B1WC run on Zn2GeSiN4 (space group I-42m), neutral Si vacancy, 40-atom cell finished: calculated gap between filled and empty levels = 1.097 eV, net spin moment of the cell = 4 μB, largest spin moment on one atom = 0.569 μB
DFT-HSE06 run on triclinic Hg7Se2Te5 (space group No. 1), substitutional vanadium on the Hg site (site 5 of 7), on 1 of 14 sublattice sites (remark: doubtful: the moment doesn't fit the electron count, so bands are partly filled on this k-mesh) finished: calculated gap between filled and empty levels = 0.000 eV, net spin moment of the cell = 2.5 μB, largest spin moment on one atom = 2.408 μB
DFT-HSE06 run on delafossite AgAlO2 (space group No. 166), Ta(Ag) defect, on 1 of 7 sublattice sites finished: calculated gap between filled and empty levels = 1.003 eV, net spin moment of the cell = 2 μB
DFT-PBEsol run on rutile GeO2 (space group No. 136), Co(Ge) defect, on 1 of 8 sublattice sites finished: calculated gap between filled and empty levels = 0.000 eV
PBE0 run on orthorhombic MnN4PZn2 (space group No. 42), Sn(P) defect, on 1 of 4 sublattice sites finished: calculated gap between filled and empty levels = 0.000 eV
DFT-r2SCAN run on orthorhombic AuCa2N (space group No. 63) finished: calculated gap between filled and empty levels = 0.000 eV
DFT-HSE06 run on triclinic GeSi9Sn2 (space group No. 1), neutral Sn(i) defect, calculated in a cell of 24 atoms finished: calculated gap between filled and empty levels = 0.000 eV
DFT-r2SCAN run on hexagonal Si2W (space group No. 180), Cr(W) defect, on 1 of 9 sublattice sites finished: calculated gap between filled and empty levels = 0.096 eV
DFT-HSE06 run on FeSi-type CoSi, Be(Si) defect, 6.25% Be doping (remark: doubtful: the moment doesn't fit the electron count, so bands are partly filled on this k-mesh) finished: calculated gap between filled and empty levels = 0.000 eV, net spin moment of the cell = 2.592 μB, largest spin moment on one atom = 0.903 μB
mTASK run on HfVF6 (space group Fm-3m), Cl substituting for F, 4.17% Cl finished: calculated gap between filled and empty levels = 2.646 eV
DFT-HSE06 run on MnO8Pt3, Cr(Pt) defect in a sheet, on 1 of 9 sublattice sites finished: calculated gap between filled and empty levels = 1.499 eV, net spin moment of the cell = 11 μB, largest spin moment on one atom = 2.898 μB
r2SCAN+D3(BJ)-ATM run on hexagonal N4Ta3V (space group No. 187) finished: calculated gap between filled and empty levels = 0.000 eV
DFT (LDA) run on tetragonal FeGa3 (space group No. 136), Re(Ga) defect (3-fold site), on 1 of 24 sublattice sites finished: calculated gap between filled and empty levels = 0.000 eV
DFT-PBEsol run on In4PAs2Sb (space group I-42m), Sn substituting for In, 1 in 16 finished: calculated gap between filled and empty levels = 0.000 eV
DFT-HSE06 run on rhombohedral GeSi (space group No. 146), neutral v(Si) defect (next to 2 Ge and 2 Si), calculated in a cell of 32 atoms finished: calculated gap between filled and empty levels = 0.000 eV
DFT-HSE06 run on fluorite CaF2, Nb(Ca) defect, 7.69% Nb doping (remark: doubtful: the cell's symmetry or starting geometry may have kept it from a lower structure) finished: calculated gap between filled and empty levels = 1.644 eV
r2SCAN+D3(BJ) run on monoclinic Ga8N7P (space group No. 8), neutral v(Ga) defect (site 2 of 6), calculated in a cell of 32 atoms finished: calculated gap between filled and empty levels = 0.000 eV
DFT (LDA) run on orthorhombic AuBiPb2S3Te2 (space group No. 59) finished: calculated gap between filled and empty levels = 0.000 eV
HLE16 run on cubic Ba2IrO6Zn (space group No. 225) (remark: not the ground state) finished: calculated gap between filled and empty levels = 0.500 eV
GFN1-xTB (tight binding) run on monoclinic Ge11Si5 (space group No. 8), Sb(Ge) defect (site 8 of 11), on 1 of 33 sublattice sites finished: calculated gap between filled and empty levels = 0.000 eV
DFT-HSE06 run on rhombohedral BiMgO3 (space group No. 148), neutral Li(i) defect, calculated in a cell of 70 atoms finished: calculated gap between filled and empty levels = 0.000 eV
DFT-PBEsol run on HfSe3, 2D form finished: calculated gap between filled and empty levels = 0.107 eV
r2SCAN+rVV10 run on orthorhombic Pb5S3Se3Sn (space group No. 25), N(S) defect (site 1 of 3), on 1 of 12 sublattice sites finished: calculated gap between filled and empty levels = 0.000 eV
DFT-HSE06 run on monoclinic Ge6SiSn (space group No. 6), Sb(Sn) defect, on 1 of 4 sublattice sites finished: calculated gap between filled and empty levels = 0.000 eV
rMGGAC run on InAl5As6 (space group C2), neutral As-on-In antisite, 48-atom cell finished: calculated gap between filled and empty levels = 0.834 eV
r2SCANh run on triclinic As2HgO7Sr (space group No. 2), Ag(Hg) defect, on 1 of 4 sublattice sites finished: calculated gap between filled and empty levels = 1.769 eV, net spin moment of the cell = 1 μB, largest spin moment on one atom = 0.526 μB
DD-r2SCANH run on orthorhombic O3SnSr (space group No. 63), Bi(Sn) defect, on 1 of 6 sublattice sites finished: calculated gap between filled and empty levels = 1.435 eV, net spin moment of the cell = 1 μB, largest spin moment on one atom = 0.160 μB
DFT-HSE06 run on trigonal AsGa2In4Sb5 (space group No. 156), neutral Sb(In) defect (site 1 of 4), calculated in a cell of 36 atoms finished: calculated gap between filled and empty levels = 0.000 eV
HISS run on tetragonal CsIrO4Rb2 (space group No. 119), neutral v(O) defect, calculated in a cell of 32 atoms finished: calculated gap between filled and empty levels = 0.716 eV, largest spin moment on one atom = 1.487 μB
SCC-DFTB+LJ (tight binding) run on rhombohedral graphite (C), S(C) defect, on 1 of 64 sublattice sites finished: calculated gap between filled and empty levels = 0.087 eV
DFT-PBEsol run on orthorhombic CsGaH4 (space group No. 62), Sn(Ga) defect, 25% Sn doping finished: calculated gap between filled and empty levels = 0.000 eV
DFT-HSE06 run on Cs2InCl5 (space group P4/mmm), Te substituting for Cl (6-fold site), 1 in 20 finished: calculated gap between filled and empty levels = 1.614 eV, net spin moment of the cell = 1 μB, largest spin moment on one atom = 0.562 μB